DFT results

triclinic RbLiSnBr5Cl (P1); SCAN (remark: doubtful: it includes the strain energy of another functional's geometry); mixing enthalpy with respect to P312 RbLiSnCl6 and P312 RbLiSnBr6: -0.310 meV atom⁻¹
orthorhombic LuTi2Ir2 (Fmmm); SevenNet-0 (machine-learned potential) (remark: doubtful: it relaxed to a cell whose proportions differ from the given one's by over 8%); volume: 19 Å³/atom
cubic VMn2Co(110) surface (Fm-3m), 8.0 Å thick; r2SCAN (remark: doubtful); work function φ: 4.5 eV
monoclinic Sc3In3Ga2N8 (Cm), neutral In vacancy defect (Vac_{In}) (site 2 of 3), vs. pure elements, 48 atoms/cell; LDA (remark: doubtful: it includes the strain energy of another functional's geometry); defect formation enthalpy ΔHf: 4.5 eV
hexagonal KSe (P-62m), neutral Se vacancy defect (Vac_{Se}) (site 1 of 2), K-rich limit, 36-atom supercell; HSE06 (remark: doubtful: it includes the strain energy of another functional's geometry); defect formation enthalpy ΔHf: -1.1 eV
trigonal BaCo2P2O8 (P-3), neutral P vacancy defect (Vac_{P}), supercell of 39 atoms; HSE06; mean outward NN displacement Δr around the defect: 0.461 angstrom; maximum host-atom displacement Δr_max: 0.586 angstrom
hexagonal WMoSe4 (P-6m2), neutral interstitial F (F_{i}), vs. pure elements, 24 atoms/cell; r2SCAN (remark: doubtful: it includes the strain energy of another functional's geometry); defect formation enthalpy ΔHf: 0.1 eV
orthorhombic CoNi3Cu2(100) surface (Pmn21), 3.7 Å thick; HSE03; density of states N(E) averaged over approximately EF ± 0.2 eV: 0.252 states/eV per atom; maximum site-projected spin moment: 2.164 μB